First-principles data

Compound  Space group  Functional  Average volume per atom [Å3/atom]
CoNi$_{4}$V$_{4}$  I4/mmm  r2SCAN  12